Computed values

Q: What does DFT-LDA give for the (11-20) surface of MoP (P-6m2) (4.8 Å film)?
A: The surface energy is 2.70 J/m².

Q: What does MACE-MPA-0 (machine-learned potential) give for the (100) surface of TiAl2 (Cmmm) (7.9 Å film)?
A: The surface energy is 1.69 J/m².

Task: estimate the RPBE result for the (110) MoCoSi surface (F-43m) (thickness t = 9.7 Å) (remark: doubtful: it includes the strain energy of another functional's geometry).
Answer: surface energy 1.74 J/m²

Task: estimate the DFT (PBE) result for a (100) slab of MoGe2 (molybdenum digermanide) (Pnma) (thickness t = 9.5 Å) (remark: doubtful: it includes the strain energy of another functional's geometry).
Answer: surface energy 1.74 J/m²

Q: What does DFT (PBEsol) give for the (11-20) Na2Li2TeSe surface (R3m) (thickness t = 7.1 Å)?
A: The surface energy is 0.29 J/m².

Q: What does DFT (PBE) give for the (010) SrGa2Al2 surface (Imm2) (thickness t = 4.5 Å) (remark: doubtful: it includes the strain energy of another functional's geometry)?
A: The surface energy is 0.81 J/m².

Q: What does r2SCAN meta-GGA give for the (100) Ga2AlP2As surface (I-4m2) (thickness t = 7.8 Å) (remark: doubtful: it includes the strain energy of another functional's geometry)?
A: The surface energy is 0.87 J/m².

Task: estimate the MACE-MPA-0 (machine-learned potential) result for the (0001) LiHg3 surface (P6_3/mmc) (thickness t = 7.2 Å).
Answer: surface energy 0.32 J/m²

Q: What does MACE-MPA-0 (machine-learned potential) give for the (100) Ni2CuSn surface (Ama2) (thickness t = 8.6 Å)?
A: The surface energy is 1.19 J/m².

Task: estimate the PET-OMAD-S (machine-learned potential) result for the (100) surface of PbBr2 (P42/mnm) (14.1 Å film).
Answer: surface energy 0.14 J/m²

Q: What does DFT-LDA give for the (001) epsilon-dititanium nitride surface (P4_2/mnm) (thickness t = 7.5 Å) (remark: doubtful: it includes the strain energy of another functional's geometry)?
A: The surface energy is 3.18 J/m².

Q: What does DFT (PBE) give for the (11-20) surface of NiFe (P-6m2) (7.4 Å film) (remark: doubtful: it includes the strain energy of another functional's geometry)?
A: The surface energy is 2.16 J/m².

Task: estimate the PET-OMat-S (machine-learned potential) result for the (110) RhCoAl2 surface (P4/mmm) (thickness t = 4.2 Å).
Answer: surface energy 1.96 J/m²

Task: estimate the DFT (PBEsol) result for the (0001) surface of β-Sn3N4 (P63/m) (6.9 Å film).
Answer: surface energy 1.38 J/m²

Task: estimate the rVV10 result for the (11-20) surface of WP (P-6m2) (11.2 Å film) (remark: doubtful: it includes the strain energy of another functional's geometry).
Answer: surface energy 2.42 J/m²

Task: estimate the DFT (PBEsol) result for the (001) gamma-lithium aluminate surface (thickness t = 11.0 Å).
Answer: surface energy 1.70 J/m²

Task: estimate the MACE-MPA-0 (machine-learned potential) result for the (10-10) wurtzite magnesium telluride surface (P6_3mc) (thickness t = 7.9 Å).
Answer: surface energy 0.27 J/m²

Task: estimate the PET-MAD-S 1.6 (machine-learned potential) result for the (010) Ti2Al2CN surface (Imm2) (thickness t = 4.2 Å).
Answer: surface energy 1.51 J/m²

Q: What does DFT (PBE) give for the (11-20) Sn5S2Se3 surface (R-3m) (thickness t = 6.3 Å)?
A: The surface energy is 0.41 J/m².

Q: What does DFT (PBE) give for the (110) cubic strontium fluoride surface (thickness t = 14.3 Å) (remark: doubtful: it includes the strain energy of another functional's geometry)?
A: The surface energy is 0.52 J/m².
In experiments on SrF2 (fluorite, Fm-3m), the surface energy is 0.356 J/m² (controlled cleavage).

Task: estimate the WC result for the (110) TaNb3 surface (Fm-3m) (thickness t = 4.6 Å) (remark: doubtful: it includes the strain energy of another functional's geometry).
Answer: surface energy 2.38 J/m²

Q: What does DFT (PBEsol) give for the (11-20) surface of eta-Hf3N2 (R-3m) (8.0 Å film)?
A: The surface energy is 2.68 J/m².

Task: estimate the DFT (PBEsol) result for the (110) chalcopyrite InGaP2 surface (thickness t = 8.0 Å).
Answer: surface energy 0.76 J/m²

Q: What does r2SCAN meta-GGA give for the (001) Li2HOI surface (Pnma) (thickness t = 6.6 Å) (remark: doubtful: it includes the strain energy of another functional's geometry)?
A: The surface energy is 0.22 J/m².